At the DFT (r2SCAN) level, TiAgAu (P4/nmm) shows an unscreened plasma frequency of 4.23 eV, a Fermi velocity v_F (rms) of 5.02 ×10⁵ m/s, a ρ_0λ product of 14.8 ×10⁻¹⁶ Ω m², a smallest principal plasma frequency of 2.90 eV, a maximum plasma energy ħω_p of 4.76 eV and a figure of merit ρλ along the optimal transport axis of 11.9 ×10⁻¹⁶ Ω m².

At the DFT (r2SCAN) level, YGa3Al2 (C2/c) shows an unscreened plasma frequency of 4.69 eV, a Fermi velocity v_F (rms) of 8.11 ×10⁵ m/s, a ρ_0λ product of 19.4 ×10⁻¹⁶ Ω m², a smallest principal plasma frequency of 4.11 eV, a maximum plasma energy ħω_p of 5.11 eV and a figure of merit ρλ along the optimal transport axis of 16.4 ×10⁻¹⁶ Ω m².

At the DFT (r2SCAN) level, LaVN2 (C2) shows an unscreened plasma frequency of 1.67 eV, a Fermi velocity v_F (rms) of 2.59 ×10⁵ m/s, a ρ_0λ product of 50.1 ×10⁻¹⁶ Ω m², a smallest principal plasma frequency of 0.88 eV, a maximum plasma energy ħω_p of 2.22 eV and a figure of merit ρλ along the optimal transport axis of 29.5 ×10⁻¹⁶ Ω m².

According to DFT (r2SCAN), La3Pt2Zn2Ge4 (Immm) has an unscreened plasma frequency of 2.86 eV, a Fermi velocity v_F (rms) of 4.20 ×10⁵ m/s, a ρ_0λ product of 28.3 ×10⁻¹⁶ Ω m², a smallest principal plasma frequency of 2.19 eV, a maximum plasma energy ħω_p of 3.21 eV and a figure of merit ρλ along the optimal transport axis of 19.4 ×10⁻¹⁶ Ω m².

At the DFT (r2SCAN) level, FeAl4 (C2/c) shows an unscreened plasma frequency of 1.94 eV, a Fermi velocity v_F (rms) of 2.74 ×10⁵ m/s, a ρ_0λ product of 40.9 ×10⁻¹⁶ Ω m², a smallest principal plasma frequency of 1.59 eV, a maximum plasma energy ħω_p of 2.18 eV and a figure of merit ρλ along the optimal transport axis of 34.8 ×10⁻¹⁶ Ω m².

According to DFT (r2SCAN), TiNbZnSn (Pmmm) has an unscreened plasma frequency of 4.63 eV, a Fermi velocity v_F (rms) of 5.50 ×10⁵ m/s, a ρ_0λ product of 13.2 ×10⁻¹⁶ Ω m², a smallest principal plasma frequency of 4.36 eV, a maximum plasma energy ħω_p of 4.79 eV and a figure of merit ρλ along the optimal transport axis of 12.7 ×10⁻¹⁶ Ω m².

According to DFT (r2SCAN), LaCoSi3 (I4mm) has an unscreened plasma frequency of 3.83 eV, a Fermi velocity v_F (rms) of 5.03 ×10⁵ m/s, a ρ_0λ product of 17.9 ×10⁻¹⁶ Ω m², a smallest principal plasma frequency of 3.50 eV, a maximum plasma energy ħω_p of 3.98 eV and a figure of merit ρλ along the optimal transport axis of 17.4 ×10⁻¹⁶ Ω m².

According to DFT (r2SCAN), BaSrCaAu2 (C2/m) has an unscreened plasma frequency of 2.34 eV, a Fermi velocity v_F (rms) of 3.95 ×10⁵ m/s, a ρ_0λ product of 37.2 ×10⁻¹⁶ Ω m², a smallest principal plasma frequency of 2.10 eV, a maximum plasma energy ħω_p of 2.55 eV and a figure of merit ρλ along the optimal transport axis of 33.3 ×10⁻¹⁶ Ω m².

At the DFT (r2SCAN) level, InGa2Sn2 (P4/mbm) shows an unscreened plasma frequency of 8.09 eV, a Fermi velocity v_F (rms) of 10.9 ×10⁵ m/s, a ρ_0λ product of 8.78 ×10⁻¹⁶ Ω m², a smallest principal plasma frequency of 7.03 eV, a maximum plasma energy ħω_p of 9.87 eV and a figure of merit ρλ along the optimal transport axis of 6.37 ×10⁻¹⁶ Ω m².

According to DFT (r2SCAN), Cu3V4S8 (Cm) has an unscreened plasma frequency of 0.48 eV, a Fermi velocity v_F (rms) of 0.97 ×10⁵ m/s, a ρ_0λ product of 229 ×10⁻¹⁶ Ω m², a smallest principal plasma frequency of 0.40 eV, a maximum plasma energy ħω_p of 0.61 eV and a figure of merit ρλ along the optimal transport axis of 174 ×10⁻¹⁶ Ω m².

According to DFT (r2SCAN), Ag4Au2Ga (Cmmm) has an unscreened plasma frequency of 5.94 eV, a Fermi velocity v_F (rms) of 9.81 ×10⁵ m/s, a ρ_0λ product of 14.5 ×10⁻¹⁶ Ω m², a smallest principal plasma frequency of 4.70 eV, a maximum plasma energy ħω_p of 6.76 eV and a figure of merit ρλ along the optimal transport axis of 11.6 ×10⁻¹⁶ Ω m².

According to DFT (r2SCAN), Ag2Au3In2 (C2/m) has an unscreened plasma frequency of 6.70 eV, a Fermi velocity v_F (rms) of 11.0 ×10⁵ m/s, a ρ_0λ product of 12.6 ×10⁻¹⁶ Ω m², a smallest principal plasma frequency of 6.29 eV, a maximum plasma energy ħω_p of 7.44 eV and a figure of merit ρλ along the optimal transport axis of 10.9 ×10⁻¹⁶ Ω m².